Calculated properties

## CaSnS2 in P4/mmm
vdW-DF-cx results
lowest optical phonon frequency at Γ (imaginary shown as negative): 75.27 cm⁻¹

## Mo15Sn2Se19 in #167, -2% isotropic strain within the (0001) plane
HSE06 hybrid DFT results
E(ε) − E(0): 3.582 meV atom⁻¹
direction-averaged in-plane stress σip (positive for tension): -1.291 GPa

## WTiMoS6 in #156
PBEsol+DMFT results
maximum PM-phase persistent d-shell moment: 0.063 μB
largest instantaneous d-shell moment m_inst: 1.734 μB
mass enhancement m*/m: 1.073

## ZrTiN2 in C2/m
r²SCAN+D3(BJ)-ATM results
electronic density of states near the Fermi level (within about 0.4 eV): 0.386 states/eV per atom
ΔE relative to the C2 configuration: -10.20 meV atom⁻¹

## Hf2TaTiO8 in C222
r2SCAN meta-GGA results
maximum site-projected spin moment: 0.824 μB

## InSb2Se in #2
DFT-LDA results
remark: doubtful: it includes the strain energy of another functional's geometry
enthalpy of formation: -0.14 eV atom⁻¹

## Mg5Sc3 in #139
HSE06 hybrid DFT results
calculated VBM–CBM gap: 0.00 eV

## Co2Cu2Ni in #1
r2SCAN meta-GGA results
magnetic moment per atom: 0.88 μB per atom